{"compound": "zirconia", "space_group": "Pca21", "system": "neutral H in an interstitial position, 24 atoms/cell", "method": "DFT (PBEsol)", "largest atomic shift in the host crystal [angstrom]": 0.139}